Calculated properties

crystal, case, theory, remark, ¹⁷O quadrupolar coupling constant C_Q [MHz], ηQ
low-density a-InGaZnO4 model with ρ = 5.53 g·cm⁻³, "O atom (neighbours Ga at 1.81 Å (which has 4 O), Zn at 1.99 Å (4 O), In at 2.06 Å (4 O); 1.8 Å from the defect) at an O vacancy (charge +2; the missing O was bonded to 3 In and 1 Ga; nearest metals Ga at 2.1 Å, In at 2.4 Å, In at 2.4 Å, In at 2.6 Å and In at 3.1 Å)", HSE06 on r2SCAN geometries, such values missed their lab check; a learned potential made the glass, 5.52, 0.57